We ran HSE06 on r2SCAN geometries on Re on Si's site at the perfect screw dislocation in Si (elemental silicon) (space group Fd-3m) (Burgers vector 1/2⟨110⟩, line along ⟨110⟩, core structure: glide set, reconstructed with a double period, one defect per 15.4 Å of line) (remark: the same calculation in r2SCAN missed its lab check) and found that its binding energy to the dislocation (positive if they attract, Fermi level 0.22 eV above the valence band) is 1.08 eV and its binding energy to the dislocation (positive if they attract, Fermi level 0.95 eV above the valence band) is 1.11 eV.